Calculated properties

formula & symmetry & method & result \\
\hline
orthorhombic InGa2Al & Pmmm & r2SCAN & states at the Fermi level per eV per atom of its element (In 5s) 0.086; states at the Fermi level per eV per atom of its element (In 5p) 0.34; states at the Fermi level per eV per atom of its element (Ga 4s) 0.097; states at the Fermi level per eV per atom of its element (Ga 4p) 0.29; states at the Fermi level per eV per atom of its element (Al 3p) 0.17 \\
cubic Ce6Ni6P17 & I-43m & r2SCAN & states at the Fermi level per eV per atom of its element (Ce 5d) 0.20; states at the Fermi level per eV per atom of its element (Ce 4f) 1.36; states at the Fermi level per eV per atom of its element (Ni 3d) 0.19; states at the Fermi level per eV per atom of its element (P 3p) 0.063 \\
cubic Ti2MnRu & Fm-3m & r2SCAN & states at the Fermi level per eV per atom of its element (Ti 3d) 0.36; states at the Fermi level per eV per atom of its element (Mn 3d) 1.14; states at the Fermi level per eV per atom of its element (Ru 4d) 0.24 \\
CaCu6Sb2 & P4/mmm & r2SCAN & states at the Fermi level per eV per atom of its element (Ca 3d) 0.23; states at the Fermi level per eV per atom of its element (Cu 3d) 0.10; states at the Fermi level per eV per atom of its element (Sb 5s) 0.032; states at the Fermi level per eV per atom of its element (Sb 5p) 0.45 \\
tetragonal LaTaSn & P4/nmm & r2SCAN & states at the Fermi level per eV per atom of its element (La 5d) 0.42; states at the Fermi level per eV per atom of its element (La 4f) 0.038; states at the Fermi level per eV per atom of its element (Ta 5d) 0.56; states at the Fermi level per eV per atom of its element (Sn 5s) 0.004; states at the Fermi level per eV per atom of its element (Sn 5p) 0.084 \\
Y3IrAgAuIn3 & P-6 & r2SCAN & states at the Fermi level per eV per atom of its element (Y 4d) 0.65; states at the Fermi level per eV per atom of its element (Ir 5d) 0.35; states at the Fermi level per eV per atom of its element (Ag 4d) 0.045; states at the Fermi level per eV per atom of its element (Au 5d) 0.055; states at the Fermi level per eV per atom of its element (In 5s) 0.036; states at the Fermi level per eV per atom of its element (In 5p) 0.46 \\
tetragonal YIr4Zn8 & I4/mmm & r2SCAN & states at the Fermi level per eV per atom of its element (Y 4d) 0.66; states at the Fermi level per eV per atom of its element (Ir 5d) 0.41; states at the Fermi level per eV per atom of its element (Zn 3d) 0.013 \\
tetragonal Ni12InSn3 & P4/mmm & r2SCAN & states at the Fermi level per eV per atom of its element (Ni 3d) 0.76; states at the Fermi level per eV per atom of its element (In 5s) 0.098; states at the Fermi level per eV per atom of its element (In 5p) 0.078; states at the Fermi level per eV per atom of its element (Sn 5s) 0.041; states at the Fermi level per eV per atom of its element (Sn 5p) 0.088 \\
Cu3Te2 & P-421m & r2SCAN & states at the Fermi level per eV per atom of its element (Cu 3d) 0.45; states at the Fermi level per eV per atom of its element (Te 5s) 0.014; states at the Fermi level per eV per atom of its element (Te 5p) 1.17 \\
hexagonal Zr5Sb3Se & P63/mcm & r2SCAN & states at the Fermi level per eV per atom of its element (Zr 4d) 0.90; states at the Fermi level per eV per atom of its element (Sb 5s) 0.017; states at the Fermi level per eV per atom of its element (Sb 5p) 0.14; states at the Fermi level per eV per atom of its element (Se 4p) 0.13 \\
monoclinic Ca3Al2 & C2/c & r2SCAN & states at the Fermi level per eV per atom of its element (Ca 3d) 0.40; states at the Fermi level per eV per atom of its element (Al 3p) 0.65 \\
tetragonal La2MgZn3Ge4 & P-4m2 & r2SCAN & states at the Fermi level per eV per atom of its element (La 5d) 0.62; states at the Fermi level per eV per atom of its element (La 4f) 0.15; states at the Fermi level per eV per atom of its element (Zn 3d) 0.009; states at the Fermi level per eV per atom of its element (Ge 4s) 0.036; states at the Fermi level per eV per atom of its element (Ge 4p) 0.17 \\
hexagonal Ti5AgGa3 & P63/mcm & r2SCAN & states at the Fermi level per eV per atom of its element (Ti 3d) 1.00; states at the Fermi level per eV per atom of its element (Ag 4d) 0.055; states at the Fermi level per eV per atom of its element (Ga 4s) 0.008; states at the Fermi level per eV per atom of its element (Ga 4p) 0.12 \\
orthorhombic La2SiN3 & Cmce & r2SCAN & states at the Fermi level per eV per atom of its element (La 5d) 0.64; states at the Fermi level per eV per atom of its element (La 4f) 0.14; states at the Fermi level per eV per atom of its element (Si 3p) 0.031; states at the Fermi level per eV per atom of its element (N 2p) 0.063 \\
tetragonal Y2MgAg4Al3 & P-4m2 & r2SCAN & states at the Fermi level per eV per atom of its element (Y 4d) 1.26; states at the Fermi level per eV per atom of its element (Ag 4d) 0.079; states at the Fermi level per eV per atom of its element (Al 3p) 0.75 \\
tetragonal La3AgIn12 & P4/mmm & r2SCAN & states at the Fermi level per eV per atom of its element (La 5d) 0.43; states at the Fermi level per eV per atom of its element (La 4f) 0.10; states at the Fermi level per eV per atom of its element (Ag 4d) 0.044; states at the Fermi level per eV per atom of its element (In 5s) 0.076; states at the Fermi level per eV per atom of its element (In 5p) 0.23 \\
WPt2 & Cmcm & r2SCAN & states at the Fermi level per eV per atom of its element (W 5d) 0.48; states at the Fermi level per eV per atom of its element (Pt 5d) 0.25 \\
tetragonal Y2TiPt9 & P4/mmm & r2SCAN & states at the Fermi level per eV per atom of its element (Y 4d) 0.14; states at the Fermi level per eV per atom of its element (Ti 3d) 0.30; states at the Fermi level per eV per atom of its element (Pt 5d) 0.60 \\
orthorhombic Mn4ZnGa3 & Pmmm & r2SCAN & states at the Fermi level per eV per atom of its element (Mn 3d) 0.68; states at the Fermi level per eV per atom of its element (Zn 3d) 0.020; states at the Fermi level per eV per atom of its element (Ga 4s) 0.020; states at the Fermi level per eV per atom of its element (Ga 4p) 0.31 \\
tetragonal MgAu3 & I4/mmm & r2SCAN & states at the Fermi level per eV per atom of its element (Au 5d) 0.064 \\
monoclinic RhAgZn4 & C2/m & r2SCAN & states at the Fermi level per eV per atom of its element (Rh 4d) 0.44; states at the Fermi level per eV per atom of its element (Ag 4d) 0.035; states at the Fermi level per eV per atom of its element (Zn 3d) 0.008 \\
tetragonal Hf4AuIn & P4/mmm & r2SCAN & states at the Fermi level per eV per atom of its element (Hf 5d) 0.59; states at the Fermi level per eV per atom of its element (Au 5d) 0.057; states at the Fermi level per eV per atom of its element (In 5s) 0.059; states at the Fermi level per eV per atom of its element (In 5p) 0.39 \\
orthorhombic MgZrRh & Pnma & r2SCAN & states at the Fermi level per eV per atom of its element (Zr 4d) 1.06; states at the Fermi level per eV per atom of its element (Rh 4d) 0.29 \\
hexagonal Mg15V & P-6m2 & r2SCAN & states at the Fermi level per eV per atom of its element (V 3d) 0.69 \\